DFT results

* (10-10) trigonal AlZrN2 surface (space group P-3m1), d_slab = 7.8 Å: BLYP work function φ 3.6 eV
* Ta2GaAl (space group Pmmm), (110) surface, 7.0 Å film: GGA-PBE work function φ 4.4 eV
* L12 NbRu3 (space group Pm-3m), (111) surface, 6.7 Å film: GGA-PBE work function φ 4.7 eV
* (10-11) trigonal SnGe2 surface (space group P-3m1), 7.0-Å-thick slab passivated with hydrogen: r²SCAN work function φ 4.3 eV
* (001) monoclinic Ir2Co surface (space group C2/c), d_slab = 6.5 Å: GGA-PBEsol work function φ 5.4 eV
* TiPtSe2Te2 (space group Pm), sheet, 1 layer: rev-vdW-DF2 (remark: doubtful) work function φ 4.5 eV
* (100) orthorhombic WTaN2 surface (space group Imm2), d_slab = 7.2 Å: optB88-vdW work function φ 4.8 eV
* (001) orthorhombic nickel monosilicide surface (space group Pmmn), d_slab = 4.7 Å: GGA-PBEsol work function φ 4.6 eV [experiment: NiSi (Pnma): work function = 4.84 eV]
* (100) tetragonal Ga2Zr3 surface (space group P4/mbm), d_slab = 3.6 Å: r²SCAN work function φ 3.9 eV
* IrCo (space group R-3m), (11-20) surface, 4.0 Å film: GGA-PBE (remark: not the ground state) work function φ 4.6 eV
* titanium monosilicide, (010)-oriented slab, around 8 angstroms thick, outermost titanium swapped out for hafnium: GGA-PBEsol work function φ 3.6 eV
* tantalum hemicarbide, (10-10)-oriented slab, around 8 angstroms thick, outermost tantalum swapped out for niobium: r²SCAN work function φ 3.3 eV